Computed values

Compound	Case	Method	Remark	Result
free-standing ZrO₂ slab (parent phase: polar orthorhombic Pca21, orientation: (111), cation layers: 5)	polar axis c, at +1.5% biaxial strain, with 1 × (OH⁻ added on the positive face and H⁺ added on the negative face) per 47 Å² cell	LDA on r2SCAN+rVV10 geometries	not checked against measurements	surface energy per unit area (mean of both faces, relative to the equally strained crystal and free H2O at 0 K) 1.2 J/m²; energy relative to the bulk monoclinic (P21/c) phase without strain and free H2O at 0 K 424.0 meV per cation; energy of the corresponding bulk at the same strain with respect to unstrained monoclinic (P21/c) bulk 77.5 meV per cation; E_ads per charge pair put on the faces of the bare film by taking up H₂O (negative if favourable) -2.055 eV
free-standing (110) slab of monoclinic (P21/c) HfO₂ with 8 cation layers	with 1 NH3 taken up on each face per 38 Å² cell	LDA on r2SCAN+rVV10 geometries	not checked against measurements	surface energy per unit area (mean of both faces, relative to the crystal and free NH3 at 0 K) 0.9 J/m²; energy with respect to the bulk monoclinic (P21/c) phase and isolated NH₃ at 0 K 271.2 meV per cation; E_ads per NH₃ on the clean slab (negative if exothermic) -1.894 eV